Computed values

Compound	Symmetry	Case	Theory	Result	lab value
ZrSe3	P21/m	Al substituting for Se (site 2 of 3), 1 in 24	r2SCAN+D3(BJ)	computed E_LUMO − E_HOMO 0.000 eV	-
CrAlF6	R-3	-	SevenNet-0 (machine-learned potential)	bulk modulus B 38 GPa	-
CsK2Sb	Fm-3m	-	DFT-HSE06	computed largest spacing between adjacent energy levels near the Fermi level 1.571 eV; computed E_LUMO − E_HOMO 1.571 eV	band gap 1.0 eV (cubic, p-type photocathode)
CaAg2Zn2	I4/mmm	neutral Ca-site vacancy (V_Ca), 25-atom host supercell, chemical potentials taken from the elemental phases	DFT-r2SCAN	E_form 2.8 eV	-